First-principles data

When Ru<sub>9</sub>Pt (P-6m2) (10 GPa) is calculated with LAK, the computed band gap is 0.00 eV.